langasite-type Fe3NbO14Si2Sr3 (at 300 K) was studied in r²SCAN+U, where its a-axis lattice thermal conductivity of a single 100 nm grain equals 1.1 W/mK, its lattice thermal conductivity along the b axis within a single 100 nm grain equals 1.1 W/mK and its lattice thermal conductivity along the c axis within a single 100 nm grain equals 1.6 W/mK. BaCa2Sb2 [P-3m1, No. 164] (at 300 K) was studied in r²SCAN+rVV10, where its a-axis lattice thermal conductivity of a single 100 nm grain equals 2.2 W/mK, its lattice thermal conductivity along the b axis within a single 100 nm grain equals 2.2 W/mK and its lattice thermal conductivity along the c axis within a single 100 nm grain equals 2.4 W/mK.